Hf(OEt)4 adsorbed on dried amorphous SiO2, with strained, exposed Si and 1.4 free OH per nm², coverage 0.34 × 10¹⁴ cm⁻², molecular state by HSE06-D3//r²SCAN+rVV10 (remark: the same calculation in r2SCAN+rVV10 missed its lab check; one small patch, and a learned potential made the glass; counts from the monomer, though the vapour can be largely dimers; the surface is metastable, as it has a lower form; at best metastable, as a reacted form is lower in r2SCAN+rVV10) -> binding energy to the surface (negative if bound) -3.37 eV